We ran DD-PBE0 on HSE06 geometries on a nearest-neighbor Si_Ga–Li_Ga pair in alpha-GaN (charge +1, spin 1, about C1 symmetry, nucleus: Li with 4 N at 1.93 to 2.31 Å, part of the defect, 2.23 Å from the atom with the most spin) and found that its isotropic ⁷Li hyperfine coupling a is -6.06 MHz, its axial ⁷Li hyperfine coupling b (A∥ = a + 2b) is -1.39 MHz, its quadrupole coupling eQVzz/h of ⁷Li is 0.39 MHz and its net spin on the atom (in its Voronoi cell) is 0.057 electrons.

We ran hybrid DFT (HSE06) on a nearest-neighbor Li_Ga–F_O pair in beta-Ga2O3 (C2/m) (charge 0, spin 1/2, on the Ga site with 4 O at a mean 1.84 Å and the O site with 3 Ga at a mean 1.91 Å, about C1 symmetry, nucleus: Li with 3 O at 1.82 to 1.95 Å and 1 F at 1.93 Å, part of the defect, 1.95 Å from the atom with the most spin) and found that its isotropic ⁷Li hyperfine coupling a is -2.91 MHz, its axial ⁷Li hyperfine coupling b (A∥ = a + 2b) is 2.88 MHz, its quadrupole coupling eQVzz/h of ⁷Li is 0.18 MHz, its net spin on the atom (in its Voronoi cell) is -0.003 electrons and its net p spin on the atom (in its PAW sphere) is -0.001 electrons.